Simulation summary

With r2SCAN shifted to the HSE06 gap, we obtain for K2BiWO4(PO4) (#73) a real part of the refractive index for E ∥ a at 589 nm of 1.80, a n (E ∥ b, λ = 589 nm) of 1.84 and a refractive index along the c axis at 589 nm of 1.81.